Calculations on monoclinic CoFe$_3$PtNi (Pm) with PBEsol yield a mean Co-site bond distance (CN = 13) of 2.595 angstrom.